Computed values

According to rSCAN, the (0001) surface of NbCo3 in P63/mmc (8.3 Å film) has a density of electronic states g(E) within roughly 0.2 eV on either side of the Fermi level of 1.535 states/eV per atom. According to r²SCAN+SOC, ZrPtGe2 in Pmn21 has a density of electronic states g(E) within roughly 0.2 eV on either side of the Fermi level of 0.358 states/eV per atom.